Calculated properties

elementary step Al(CH3)2Cl* + RuCl2(CO)3* → Al(CH3)2Cl2* + RuCl(CO)3* on Al-terminated RuAl(100) / rev-vdW-DF2 (remark: this method puts whole depositions too far uphill) / reaction energy (each species adsorbed separately) -0.64 eV
formation of TiCl3* and CH3C(CH2)CH3* from Ti(CH3C(CH2)CH3)Cl3* on the Al-terminated (110) facet of γ-phase TiAl / optB88-vdW//rev-vdW-DF2 (remark: this method puts whole depositions too far uphill) / reaction energy (each species adsorbed separately) 0.02 eV
dissociation of AlH(N(CH3)2)* into Al(N(CH3)2)* and H* on Al/Rh-terminated RhAl(110) / rev-vdW-DF2 (remark: this method puts whole depositions too far uphill) / reaction energy (each species adsorbed separately) -0.10 eV
MoCl5* → MoCl4* + Cl* on Mo(110) precovered with 10.7 O/nm², simulation cell of 1.12 nm² in the surface plane / rev-vdW-DF2 (remark: this method puts whole depositions too far uphill; the layer rearranges into a higher form than its reference, and a lower one may exist; it may split as it lands; a ligand has nearly left the adsorbed molecule; the layer has a lower arrangement that the search missed) / reaction energy (each species adsorbed separately) -1.71 eV